Computed values

[r2SCAN+rVV10] Rb3K3MgBr8 (R-3m): formation enthalpy = -1.91 eV atom⁻¹
[r2SCAN meta-GGA] HfFeGa2 (Pnma): formation enthalpy = -0.40 eV atom⁻¹
[r2SCAN+rVV10] Cs2BeTiTe4 (Fddd): formation enthalpy = -0.98 eV atom⁻¹
[r2SCAN+U] CaNi2(PO4)2 (R-3): formation enthalpy = -2.37 eV atom⁻¹
[r2SCAN meta-GGA] SrMgZn2Ga (I4mm): formation enthalpy = -0.23 eV atom⁻¹
[r2SCAN+rVV10] C22H44N2O4 (P-1): formation enthalpy = -0.28 eV atom⁻¹
[r2SCAN+U+rVV10] NaCoBr3 (Ama2): formation enthalpy = -1.07 eV atom⁻¹
[r2SCAN+rVV10] CsCmTe4 (P4/nbm): formation enthalpy = -1.09 eV atom⁻¹
[r2SCAN+U] SrCoRuO5 (C2/c): formation enthalpy = -1.77 eV atom⁻¹
[r2SCAN meta-GGA] Ba3Zn11 (Immm): formation enthalpy = -0.16 eV atom⁻¹
[r2SCAN+rVV10] Ba12InC18H4 (C2/m): formation enthalpy = -0.08 eV atom⁻¹
[r2SCAN meta-GGA] CuSc6S4 (Cmcm): formation enthalpy = -1.60 eV atom⁻¹
[r2SCAN+rVV10] Rb2LiNbTe4 (Fddd): formation enthalpy = -0.92 eV atom⁻¹
[r2SCAN+U] NaTl2CuF8 (P-1): formation enthalpy = -2.10 eV atom⁻¹
[r2SCAN+rVV10] Tl2CaBr4 (Pbam): formation enthalpy = -1.53 eV atom⁻¹
[r2SCAN+rVV10] Cs3PmAc2Se6 (C2/m): formation enthalpy = -2.08 eV atom⁻¹